First-principles data

Q: What does rev-vdW-DF2 give for Co(cyclo[C(CHCH3)CHCHCHCH]) adsorbed on Si-terminated CoSi2(111)?
A: The d(Co_ads–Si_surf), shortest is 2.37 Å, the shortest Co_ads–Co_surf distance is 2.63 Å, the d(C_ads–Si_surf), shortest is 1.97 Å, the longest C-C bond length in the adsorbate is 1.52 Å and the longest cobalt-carbon bond length in the adsorbate is 2.09 Å.